DFT results

Within r²SCAN+rVV10, the O_i defect at the (100)-oriented 180° wall in ferroelectric orthorhombic (Pca2₁) Hf0.5Zr0.5O2 (with the tetragonal pattern reversed and the polar layers in register, cations ordered in planes that alternate along c, charge -2, defect at (0, 0, 0.5) of the non-polar parent's cell, one defect per 51 Å² of wall) (remark: not checked against measurements; uncorrected for its images' field, which can attract the wall) is found to have a size of its energy difference between the two domains of 0.009 eV.